{"compound": "cubic ordered In0.25Al0.75Sb", "space_group": "P-43m", "method": "r2SCAN", "density [g/cm³]": 4.61, "ΔE vs. competing phases [meV/atom]": 7, "cohesive energy (E_coh) [eV per atom]": 3.17}